Simulation summary

Crystal	Space group	Case	Functional	Remark	Energy relative to the C2/m ordering with 67% unlike pairs [meV atom⁻¹]
Zr2SnPtS8	C2/m	C2/m order with 33% unlike pairs	GFN1-xTB (tight binding)	-	50.78
Li3SbNi2O6	C2/m, monoclinic	C2/m chemical order, 56% hetero-pairs	MACE-MPA-0 (machine-learned potential)	-	33.72
Na2AgAl3O6	C2/c, monoclinic	-	r2SCANh	doubtful: it includes the strain energy of another functional's geometry	-7.229
Zr2TiSnS8	C2/c, monoclinic	-	PBE	-	-2.579
VTaNbC3	Cm, monoclinic	-	AM05	doubtful: it includes the strain energy of another functional's geometry	0.091